Simulation summary

When Ni2Pt2Ti (space group P2/m) (superlattice with a 1 + 1 repeat) is calculated with r2SCAN, the mean density of states in a window of roughly ±0.4 eV centred on E_F is 1.006 states/eV per atom, the degree of spin polarisation around E_F is -36.06 % and the highest spin magnetic moment among all atomic sites is 0.918 μB.

When B2CNiPtY (space group Cmme) (superlattice with a 1 + 1 repeat) is calculated with HSE06, the calculated VBM–CBM gap is 0.00 eV.